DFT results

Within RPBE, the Σ11 (441)/(-2-25)[1-10] asymmetric tilt grain boundary in fcc Al (remark: the same calculation in r2SCAN missed its lab check; a lower structure may exist) is found to have a GBE (grain boundary energy) of 0.400 J m-2.

Within RPBE, the Σ37 (610)[001] symmetric tilt grain boundary in fcc Cu (remark: the same calculation in r2SCAN missed its lab check) is found to have a GBE (grain boundary energy) of 0.728 J m-2.